Calculated properties

Compound & Space group & Case & Theory & Remark & Result \\
\hline
the aqueous cleavage of the Si-N bond of SiF2-NH in the ring SiF2NH(SiH2NH)3 (a cluster model of silicon nitride) by OH⁻ & - & 3 further explicit waters, etchant at 1 mol/L, associative path & r2SCAN-D4/SMD//B3LYP-D4 & this method missed its lab check & ΔG_PC relative to isolated reactants (T = 25 °C) -72.5 kJ/mol \\
hydroxylated monoclinic HfO2(-111), with 2.3 terminal OH and 2.3 bridging OH per nm² & - & band of the symmetric Mo-O stretch of O bonded to Hf and Mo (one mode per cell) at the reacting site before the step O-H* + O-MoO2Cl* → (O)2MoO2* + HCl (earlier: MoO2Cl2 binds at O-H and loses Cl as HCl), 1.3 nm² cell & r2SCAN+rVV10 & other bonds also changed, which the equation doesn't show & bond length averaged over the stretching bonds 1.762 Å; Cartesian harmonic force constant k coupling the two atoms along their bond 33.3 eV/Å² \\
As vacancy with added NH near the interface of Al2O3 on As-terminated In0.5Ga0.5As(001) & - & top interface Al₂O₃/In₀.₅Ga₀.₅As(001) with As termination, no. 1, 1.1 Å on the In₀.₅Ga₀.₅As side & HSE06 & one site in one model & net spin magnetic moment in charge state -1 0.00 μ_B \\
Ru(0001) whose terrace holds 4.0 I atoms per nm² & - & etch step *RuI + *I → RuI2(g) (the Ru is an adatom, and takes I from the terrace), cell area 1.01 nm² & transition-state theory on r2SCAN+rVV10 & not checked against measurements; the products lie above the transition state & log10 of the rate constant for crossing the barrier (in s⁻¹) at 25 °C 7.9; log10 of the rate constant for crossing the barrier (in s⁻¹) at 250 °C 9.9; log10 of the rate constant for crossing the barrier (in s⁻¹) at 600 °C 10.9 \\
InP (indium(III) phosphide) & F-43m & In-site Ga in the core of the 90° In-core Shockley partial, Burgers vector 1/6⟨112⟩, line along ⟨110⟩, glide plane (111), core structure: glide set, with the double-period reconstruction, one defect per 16.7 Å of line & HSE06 on r2SCAN geometries & the same calculation in r2SCAN missed its lab check in Si & segregation energy to the dislocation with E_F at VBM + 0.82 eV, sign chosen so that positive means attraction 0.21 eV; segregation energy to the dislocation with E_F at VBM + 1.35 eV, sign chosen so that positive means attraction 0.17 eV \\
InGaZnO₄ (indium gallium zinc oxide) & P2/m & zinc vacancy next to aluminum replacing zinc, ordered cations, spin moment of 1 μB in the +2 charge state and 0 μB in the +1 charge state & HISS + one-dimensional multiphonon theory with HSE06 coupling & one charge is never the lowest (negative U); such values missed their lab check badly, and real capture can be far faster & direct multiphonon-emission cross section for valence-band hole capture at 300 K, q = +1 2e-18 cm² \\
the reaction AlH3(N(CH3)3)* → AlH3* + N(CH3)3* on Al-terminated Al3Ta(110) precovered with 5.7 I per nm² & - & 1.4 nm² cell & rev-vdW-DF2 & this method missed its lab check on clean surfaces' barriers; the surface itself rearranges; the layer rearranges into a higher form than its reference, and a lower one may exist; only an estimate, as no saddle converged & transition-state energy referenced to the vapour-phase reactant -0.48 eV \\
amorphous Nb2O5 & - & reaction Nb-O + H2 → Nb-H + H-O of one molecule with one Nb-O bond, at one 1.89 Å bond picked as typical, with the attacked Nb bonded to 7 O, and the leaving O to 2 Nb at an angle of 139° to the bond & r2SCAN+rVV10 & this method missed its lab check on reaction energies; a learned potential made the glass; other bonds change too; the search is unsure in glasses with a metal; reducing the cations instead may be far more favourable; the attacked bond doesn't fully break & reaction free energy (25 °C, 1 bar of each gas) 1.81 eV; reaction free energy (400 °C, 1 bar of each gas) 2.32 eV; reaction free energy (900 °C, 1 bar of each gas) 3.01 eV \\
reaction Ni(tmeda)Cl* → NiCl* + tmeda* on Ni/Si-terminated NiSi(010) (axes b < a < c) & - & tmeda: tetramethylethylenediamine & optB88-vdW//rev-vdW-DF2 & this method puts whole depositions too far uphill & reaction energy at infinite separation of the adsorbed species 0.02 eV \\
α-quartz silicon dioxide & P3₂21 & oxygen vacancy next to magnesium replacing silicon, total magnetization (μB): 0 for q = 0, 1 for q = -1, metastable minimum for q = -1 & HISS & - & mass-weighted lattice relaxation ΔQ between the 0 and -1 charge states 10.90 amu^½ Å; maximum ionic displacement between the 0 and -1 charge states 1.01 Å \\
a-Ga-Zn-O (cation ratio Ga:Zn = 1:1) & - & Zn atom (bonded to 4 O; 3.32 Å from the defect) at interstitial H (charge -1; as H on metal; nearest metals Zn at 1.6 Å, Zn at 1.8 Å, Ga at 3.1 Å, Ga at 3.1 Å and Zn at 3.3 Å) & HSE06 on r2SCAN geometries & such values missed their lab check; a learned potential made the glass; usually not the lowest form at this charge & C_Q (e²qQ/h) of ⁶⁷Zn -22.3 MHz \\
unmodified iridium (111) & - & ordered monolayer of the phosphonic acid C8H19O3P (R-PO(OH)2 → RPO3* + H2, R = octyl) & rev-vdW-DF2 & not checked against measurements; a thicker slab probably binds a little more strongly; a small difference, which magnifies errors & differential reaction energy per molecule from 3.93 to 4.49 molecules/nm² (negative = favorable) -1.9 eV; differential reaction energy per molecule from 4.49 to 5.24 molecules/nm² (negative = favorable) -1.3 eV \\
C-type scandium(III) oxide & - & zirconium replacing scandium next to magnesium replacing scandium, minimum-energy configuration at every charge state & HSE06 & the pair may not be bound; not checked against measurements & (0/2-) transition level above the valence band 5.42 eV; linear pressure coefficient of ε(0/-2) − E_VBM 18 meV/GPa; linear pressure coefficient of E_CBM − ε(0/-2) -10 meV/GPa \\
Si2N2O & Cmc21 & B on Si's site next to P on Si's site, in its lowest form at each charge & HSE06 & the supercell may bias an open shell's anisotropy; its two charges lie on unlike sites or axes; a charge isn't stable at this strain; not checked against measurements & ε(+1/0) − E_VBM at +2% biaxial (001) strain -0.312 eV \\
vacant O site near the boundary between Al₂SiO₅ and GaN(0001) & - & 5.0 Å into the amorphous Al2SiO5 from interface 1, the Ga face, (0001), of GaN against Al2SiO5, at a site bonded to 2 Al + 1 Si, Fermi level at the VBM of GaN, against O2 molecules & HSE06 & one site in one model; not converged with the cell's size; a lower structure may be missing; not checked against measurements & E^f (q = +2) 0.32 eV \\
first intermediate in the aqueous cleavage of the Ge-Ge bond of Ge(GeH3)(OH)2-GeH3 (a cluster model of germanium) by OH⁻ & - & 6 further explicit waters, etchant at 1 mol/L, associative path; at this point: adduct & B3LYP-D4/C-PCM & - & r(Ge–Ge_leaving) 2.448 Å \\
the gas-phase ligand exchange NiCp(NO) + AlH3 → NiH(NO) + AlH2Cp & - & - & transition-state theory with Eckart tunneling on PBE0-D3(BJ)//ωB97X-D3(BJ) & not checked against measurements; in ωB97M-V at 300 °C it's limited by the products' separation, so only an upper bound; spin-contaminated; overstated, as the saddle lies below the reactants & log10 rate constant (cm3 molecule-1 s-1, 100 °C, high-P limit) -23.4; log10 rate constant (cm3 molecule-1 s-1, 200 °C, high-P limit) -19.8; log10 rate constant (cm3 molecule-1 s-1, 300 °C, high-P limit) -17.4; log10 rate constant (cm3 molecule-1 s-1, 400 °C, high-P limit) -15.7 \\
GB diffusion of C in fcc Ag, Σ9 (221)[1-10] symmetric tilt boundary & - & - & r²SCAN & this method missed its lab check & Q ∥ [1-10] (incl. any defect formation) 0.24 eV; Q ∥ [11-4] (incl. any defect formation) 0.79 eV; minimum activation energy over directions, referenced to bulk diffusion -0.61 eV; ΔQ + E_seg for the direction of lowest activation energy, with ΔQ = Q_gb − Q_bulk -0.92 eV \\
wurtzite zinc(II) oxide & - & lithium replacing zinc next to silver replacing zinc, charge state 0, S = 1, approximately Cs symmetry & HSE06 & - & combined contribution of all silver atoms to the net spin magnetisation 0.59 electrons; combined contribution of all lithium atoms to the net spin magnetisation 0.00 electrons; combined contribution of all oxygen atoms to the net spin magnetisation 1.38 electrons; combined contribution of all zinc atoms to the net spin magnetisation 0.04 electrons \\
amorphous In-Ga-Zn oxide (In:Ga:Zn = 2:3:1) & - & 12 Zn atoms, defect-free, quenched sample 7 & r²SCAN & not checked against measurements; a learned potential made the glass & average initial-state chemical shift in Zn 1s binding energy for the 7 sites that are 4-fold coordinated by oxygen, referenced to the mean over all zinc sites -0.03 eV; average initial-state chemical shift in Zn 1s binding energy for the 5 sites that are 5-fold coordinated by oxygen, referenced to the mean over all zinc sites 0.04 eV \\
Sb-doped cubic SrTiO₃ (Pm-3m) with 6.25% of the Ti sites substituted (1.0×10²¹ cm⁻³) & - & neutral dopants arranged periodically, fixed undoped r2SCAN cell, without spin-orbit interaction & r²SCAN & not checked against measurements; forms that distort the whole host were lower & ε_F − ε_c 0.152 eV \\
2H-aluminium nitride & - & sulfur replacing nitrogen next to beryllium replacing aluminum, charge +1, spin 1/2, about Cs symmetry, nucleus: Al with 4 N at 1.89 to 1.90 Å, 2.85 Å from the atom with the most spin & DD-PBE0 on HSE06 geometries & - & e²qQ/h of ²⁷Al 1.30 MHz; Voronoi atomic spin population ρ -0.003 electrons \\
interstitial H at the metastable form of the coincidence interface of RuAl(110) with O-terminated α-quartz SiO2(0001) & - & one solute atom per 1.26 nm², matched at 10:6 surface cells, rotated by 0°, SiO2 strained by 1.1% and -1% & r²SCAN & this method missed its lab check; an idealized interface, with no sites tried inside the SiO2; the partner has distorted; the clean interface may be only metastable; may not be fully relaxed; the host has moments that may be an artifact; the interface was relaxed in a higher electronic state; the fracture surfaces are metastable; the conductor would break within itself first; the bare oxygen-rich face may have a lower form & Δ(2γ_int) per solute atom in the Rice-Wang model, solute on the RuAl fracture surface (negative = embrittling) -0.09 eV; change in ideal work of separation per unit area on solute segregation, solute remaining on the RuAl surface -0.01 J m⁻² \\
reaction Ni(iPr-dad)* → Ni(CH3CH(CH2)NCHCHNCH(CH3)CH3)* + H* on Al-terminated NiAl(100) & - & iPr-dad: 1,4-diisopropyl-1,4-diazabutadiene & harmonic transition-state theory on r2SCAN+rVV10//rev-vdW-DF2 & the same calculation in rev-vdW-DF2 missed its lab check on barriers & log₁₀ of the forward rate constant k_f (s⁻¹) at 200 °C 1.2; log₁₀ of the forward rate constant k_f (s⁻¹) at 300 °C 3.2; log₁₀ of the forward rate constant k_f (s⁻¹) at 400 °C 4.6; log10 of the reverse rate constant in s⁻¹ at 300 °C, per site at unit coverages -4.7 \\
Ga₇AlAs₈ & F-43m & argon at an interstitial site, atomically ordered alloy & r²SCAN & - & d_min(Ar–Al), q = 0 2.54 Å \\
non-polar orthorhombic (Pbcn) Hf0.5Zr0.5O2 with S on 1.56% of the anion sites & - & stress-free, Hf₁₆Zr₁₆O₆₃S SQS supercell, one configuration & r²SCAN & not checked against measurements & shortest axis of the pseudocubic unit cell 4.971 Å; median of the three pseudocubic lattice parameters 5.237 Å; longest cell edge in the pseudocubic setting 5.734 Å \\
1T-PtSe₂-monolayer-supported Ni4 cluster & - & lowest-energy 3D or upright configuration & r2SCAN+rVV10 & - & shortest Ni-Ni internuclear distance in the cluster 2.27 Å; closest contact with a surface Se atom 2.31 Å; total Bader charge of the cluster 0.84 e; net Hirshfeld spin moment of the cluster 2.5 μ_B; E_adh, frozen free-cluster reference (positive = bound) 4.74 eV \\
Pd(110)/w-Al₀.₆₇Sc₀.₃₃N(0001)/Pd(110) capacitor in short circuit & - & 8 cation layers, ordered zigzag chains of the minority cation, mismatch taken up by straining the fcc Pd, abrupt interfaces, no domain walls & PBEsol on r2SCAN+rVV10 geometries & not checked against measurements; the electrode is strained by up to 5.6%; an electrode reconstructed & electric field in the film perpendicular to the interfaces (positive in the polarisation direction) -4.1 MV/cm \\
Ga₂O₃ in the amorphous state & - & Ga atom (with a share of the trapped electrons; neighbours O at 1.89, 1.92 and 2.08 Å; nearest metal Ga at 2.54 Å; 1.28 Å from the defect) at an O vacancy with one H 2.9 Å away (charge -1; as H on metal; the missing O was bonded to 3 Ga; the metals nearest to the vacant site are Ga at 1.3 Å, Ga at 1.6 Å, Ga at 2.6 Å, Ga at 3.5 Å and Ga at 3.5 Å) & LAK ΔSCF on r2SCAN geometries & not checked against measurements; a learned potential made the glass; metals trap two of the electrons; without the cell's charged background, about 0.2 eV higher per unit of positive charge & Ga 2p binding energy relative to the average for gallium in the defect-free film -0.42 eV \\
Si vacancy near the nitrided SiO₂/4H-SiC interfaces on both polar faces & - & 1.3 Å into the 4H-SiC from interface 2, the C face, (000-1), of 4H-SiC against nitrided SiO2, at a site bonded to 2 C + 2 N & HSE06 & one site in one model & net spin magnetic moment in charge state -3 1 μ_B; shortest N-C distance across the vacancy in charge state -3 3.39 Å; max. Hirshfeld spin per atom (C, q = -3) 0.59 μ_B \\
otherwise clean InSb(110) & - & reaction CH3* → CH3(g) (desorption of a radical) at a surface In atom, a neighbouring Sb bears nothing, 1.80 nm² cell & RPBE//r2SCAN+rVV10 & not checked against measurements & ΔE_des 0.93 eV \\
pre-reactive complex for gas-phase ligand exchange between AlF₃ and BBr₃ to form AlBrF₂ and BBr₂F & - & calculated as a singlet & ωB97M-V//ωB97X-D3(BJ) & not checked against measurements & 298 K enthalpy referenced to the isolated reactants -43.3 kJ/mol \\